Calculated properties

[transition-state theory on r2SCAN+rVV10] non-crystalline SiO₂, one Ar atom, passing through a ring of 7 Si and 7 O at one periodic cell's bottleneck, centred 2.08 Å from the nearest atom of the undisturbed structure, closest contact 2.70 Å between Ar of the gas and O of the glass (remark: not checked against measurements; a learned potential made the glass; uncertain by an order of magnitude or more): common logarithm of that cell's permeation coefficient in mol/(m s Pa) for a dilute gas at 25 °C = -30.8, common logarithm of that cell's permeation coefficient in mol/(m s Pa) for a dilute gas at 200 °C = -24.6, common logarithm of that cell's permeation coefficient in mol/(m s Pa) for a dilute gas at 400 °C = -21.5, common logarithm of that cell's permeation coefficient in mol/(m s Pa) for a dilute gas at 900 °C = -18.3